First-principles data

We ran HSE06 with spin–orbit coupling on the potassium palladium arsenide K2PdAs2 (Cmcm) and found that its Seebeck coefficient at zero doping and 900 K with 1/τ(E) ∝ DOS(E) is 108 μV/K.
We ran r2SCAN with spin–orbit coupling on the tin sulfide Sn3S4 (R-3m) (remark: The undoped crystal's own electrons and holes change the coefficient by 10 μV/K or more up to 10²¹ per cm³ at 300 K, up to 10²¹ at 600 K and up to 10²¹ at 900 K, and the second set's often at heavier doping and lower temperature too. Those values hang on the overlap, and on giving electrons and holes the same relaxation time. r2SCAN can close a real gap. HSE06 gives these bands no gap) and found that its Seebeck coefficient at zero doping and 300 K with 1/τ(E) ∝ DOS(E) is -4 μV/K, its Seebeck coefficient at zero doping and 600 K with 1/τ(E) ∝ DOS(E) is 8 μV/K and its Seebeck coefficient at zero doping and 900 K with 1/τ(E) ∝ DOS(E) is 17 μV/K.
We ran HSE06 with spin–orbit coupling on pyrite-type PtBi2 (Pa-3) and found that its Seebeck coefficient at zero doping and 300 K with 1/τ(E) ∝ DOS(E) is -9 μV/K, its Seebeck coefficient at zero doping and 600 K with 1/τ(E) ∝ DOS(E) is -19 μV/K and its Seebeck coefficient at zero doping and 900 K with 1/τ(E) ∝ DOS(E) is -23 μV/K.
We ran r2SCAN with spin–orbit coupling on Li3LaBi2 (P-3m1) (remark: The undoped crystal's own electrons and holes change the coefficient by 10 μV/K or more up to 10¹⁹ per cm³ at 300 K, up to 10²⁰ at 600 K and up to 10²⁰ at 900 K, and the second set's often at heavier doping and lower temperature too. Those values, of which some even have their sign reversed, hang on the overlap, and on giving electrons and holes the same relaxation time. r2SCAN can close a real gap. HSE06 gives these bands no gap) and found that its Seebeck coefficient at zero doping and 300 K with 1/τ(E) ∝ DOS(E) is 27 μV/K, its Seebeck coefficient at zero doping and 600 K with 1/τ(E) ∝ DOS(E) is 45 μV/K and its Seebeck coefficient at zero doping and 900 K with 1/τ(E) ∝ DOS(E) is 54 μV/K.